First-principles data

## niggliite (PtSn), +0.75% biaxial strain parallel to (112̄0)
PET-OMat-S (machine-learned potential) results
total energy per atom referenced to zero strain: 1.253 meV atom⁻¹
average of the two in-plane principal stresses (tension taken as positive): 1.215 GPa

## ordered Ta₀.₅Nb₀.₅C (Pm, no. 6)
LDA results
remark: doubtful: it includes the strain energy of another functional's geometry
energy relative to the P2/m ordering: 0.859 meV atom⁻¹

## Ir₅Pd (P4/mmm, no. 123)
MACE-MPA-0 (machine-learned potential) results
lowest q = 0 optical phonon frequency ν_opt (minus sign if imaginary): 70.34 cm^-1

## ilmenite-type CaSnO₃, shear strain of +0.75% between the [0001] and [11̄00] directions
HSE06+BSE results
refractive index at λ = 589 nm from the Bethe–Salpeter equation: 2.011

## RbCrTeO₆ (P312, no. 149), external pressure of 5 GPa
r²SCAN+SOC results
magnetic moment: 0.11 Bohr magnetons per atom

## MgAg₂SiSSe₃ (Cm, no. 8)
LDA results
remark: doubtful: it includes the strain energy of another functional's geometry
formation enthalpy: -0.50 eV per atom

## Co4SiGe (Pmc21)
r2SCAN results
remark: doubtful
bulk modulus B: 216 GPa

## PbCaFeN₂ (C2/m, no. 12)
PET-OMat-S (machine-learned potential) results
Hill-averaged shear modulus GH: 27.90 GPa
E_VRH: 73.37 GPa
Poisson's ratio (Voigt–Reuss–Hill average): 0.315
longitudinal wave velocity of the polycrystalline aggregate: 3.963 km/s
polycrystalline transverse sound velocity: 2.060 km/s
Debye temperature (elastic): 268.4 K